Calculated properties

Within PBEsol, orthorhombic ordered Sn0.5Si0.5HfO4 [Imm2, #44] is found to have a length of lattice vector a of 6.542 Å, a lattice parameter b of 6.641 Å and a unit-cell edge length c of 6.170 Å.
Within PBEsol, trigonal ordered HfMo0.5W0.5Fe4 [P3m1, #156] (remark: doubtful) is found to have a length of lattice vector a of 4.705 Å, a unit-cell edge length c of 7.788 Å, a ρ of 12.05 g/cm3, a mean nearest-neighbor separation of 2.459 Å and an avg. distance from Hf to its 16 NNs of 2.799 Å.
Within PBE, orthorhombic ordered Mg0.5Hg0.5F2 [Cmmm, #65] (biaxially strained by -0.8% in the (100) plane (tetragonal {110})) is found to have a length of lattice vector a of 7.213 Å, a lattice parameter b of 7.229 Å and a unit-cell edge length c of 3.274 Å.
Within PBEsol, bismuth incorporated on the tin sublattice (BiSn) in tetragonal SnSi5 [I-4m2, #119] (site fraction 1/5) is found to have a length of lattice vector a of 3.961 Å, a unit-cell edge length c of 17.02 Å, a doped-site bond distance d_avg, averaged over the 4 nearest neighbours of 2.653 Å and a change in average atomic volume of 0.399 %.